Calculated properties

At the PET-OMat-S (machine-learned potential) level, Mg₂Pd (I4/mmm, No. 139) (remark: without LO-TO splitting) shows a maximum zone-center phonon frequency (no LO-TO splitting) of 300 cm^-1.
At the HSE06 level, Mo₄V₂C₃ (P31m, No. 157) shows a D(E) averaged from about 0.2 eV below to about 0.2 eV above E_F of 0.372 states/eV per atom, a Hill shear modulus of 169.2 GPa, a modulus of elasticity (Hill average) of 424.4 GPa, a c11 of 555.7 GPa, a c12 of 133.3 GPa and a c13 of 174.2 GPa.
At the r2SCAN+D3(BJ)-ATM level, Ca2RhLiN (P4/mmm) shows an E_form of -0.51 eV per atom.
According to rev-vdW-DF2, HfZr₂Se₃Te₃ (P3m1, No. 156) has a D(E) averaged from about 0.2 eV below to about 0.2 eV above E_F of 0.248 states/eV per atom.
According to optB88-vdW, HfNi₃ (Pm3̄m, No. 221) (lattice fixed to that of HfIr₃) has a lowest ω_opt(Γ) (< 0 if imaginary) of 88.16 cm^-1.
According to r2SCAN+D3(BJ), Sc2C (P63mc) has a cell volume per atom of 17.5 Å3/atom.
At the GW (G0W0 from r2SCAN) level, Ag₃TaSe₂Te₂ (Cmm2, No. 35) shows a theoretical smallest direct gap of 2.850 eV.
According to r2SCAN, V₄InZnC₂ (P6̄m2, No. 187) has a phonon-limited in-plane resistivity ρ_ab at 300 K of 35.16 μΩ·cm, a phonon-induced electrical resistivity in the c direction at 300 K of 49.88 μΩ·cm, an electron-phonon mass enhancement parameter λ of 0.276 and an electron mean free path at 300 K of 5.888 nm.
At the MACE-MPA-0 (machine-learned potential) level, PtGe₂ (Fm3̄m, No. 225) (lattice fixed to that of PtSn₂) (remark: without LO-TO splitting) shows a maximum zone-center phonon frequency (no LO-TO splitting) of 92 cm^-1.
At the HSE06 level, ZrC₂ (P6/mmm, No. 191) shows a theoretical band gap of 0.00 eV.
At the rVV10 level, Ga2SnGeSe2 (R3m) shows a Hill shear modulus of 15.61 GPa, a modulus of elasticity (Hill average) of 40.45 GPa, a c11 of 68.86 GPa, a c12 of 26.83 GPa, a c13 of 17.29 GPa and a c33 of 45.35 GPa.
At the PET-OMAD-S (machine-learned potential) level, KLuO₂ (P6₃/mmc, No. 194) shows a compression modulus of 61 GPa.
According to TPSS, Rh₂CdSn₃ (Fmmm, No. 69) (remark: doubtful: it includes the strain energy of another functional's geometry) has an E_form of -0.19 eV per atom.
At the r2SCAN level, Ca₂La₂Al₃GaSi₄ (Cm, No. 8) shows a theoretical band gap of 0.00 eV.
At the PBEsol level, In₃Al₂PAs₄ (R3m, No. 160) shows a polycrystalline transverse sound velocity of 2.594 km/s and a Debye temperature Θ_D from the average sound velocity of 292.9 K.
According to PBEsol, CdLa₂SiO₆ (R3̄, No. 148) (lattice fixed to that of MgLa₂SiO₆) (remark: without LO-TO splitting) has a maximum zone-center phonon frequency (no LO-TO splitting) of 850 cm^-1.
At the HISS level, SrMgZnGa₂ (I4̄m2, No. 119) ((110) in-plane biaxial strain of +1.5%) shows a theoretical band gap of 0.00 eV.
According to PET-OMAD-S+D3(BJ) (machine-learned potential), MgHgS₂ (R3̄m, No. 166) has a Hill shear modulus of 24.15 GPa, a modulus of elasticity (Hill average) of 62.49 GPa, a c11 of 64.98 GPa, a c12 of 23.22 GPa, a c13 of 32.39 GPa and a c33 of 211.6 GPa.
According to HSE06, Mg₄SSe₂Te (P4̄m2, No. 115) (uniaxial strain ε = -1.6% along [110]) has a theoretical band gap of 2.78 eV.
According to HSE06, Ge₃S₅Se (Cm, No. 8) ((001) plane strained biaxially by +3%, remaining dimensions unchanged) has a theoretical band gap of 1.05 eV.
At the MACE-MPA-0 (machine-learned potential) level, cubic perovskite BaSiO3 (Pm-3m) (remark: without LO-TO splitting) shows a maximum zone-center phonon frequency (no LO-TO splitting) of 481 cm^-1.
According to PBEsol, Zr₄C₃O (Cmmm, No. 65) (remark: without LO-TO splitting) has a maximum zone-center phonon frequency (no LO-TO splitting) of 648 cm^-1.
At the r2SCAN level, LaYGaIn (F-43m) shows an E_form of -0.61 eV per atom.
At the GFN1-xTB (tight binding) level, cubic GaN ((110) in-plane biaxial strain of +2.4%) shows a strain energy E_s of 8.925 meV atom⁻¹ and a mean in-plane stress σ_∥ (positive = tensile) of 4.443 GPa.